Computed values

According to PET-OMat-S (machine-learned potential), Pt₅In (space group P-62m) ((0001) plane strained biaxially by -1.6%) has an energy relative to the unstrained structure of 7.402 meV atom⁻¹ and a direction-averaged in-plane stress σip (positive for tension) of -4.777 GPa.
According to EAM (force field), TaNi₅ (space group F-43m) (ε_[111] = +1.2%, uniaxial) has an energy relative to the unstrained structure of 0.995 meV atom⁻¹ and a σ (uniaxial, tension positive) of 2.249 GPa.
According to PBEsol, ilmenite MgTiO₃ ((11-20) plane strained biaxially by +1%) has an energy relative to the unstrained structure of 1.900 meV atom⁻¹ and a direction-averaged in-plane stress σip (positive for tension) of 2.943 GPa.
At the LDA level, ZrS₂Br₂ (space group C2/m) ((001) plane strained biaxially by +2%) shows an energy relative to the unstrained structure of 5.358 meV atom⁻¹ and a direction-averaged in-plane stress σip (positive for tension) of 1.712 GPa.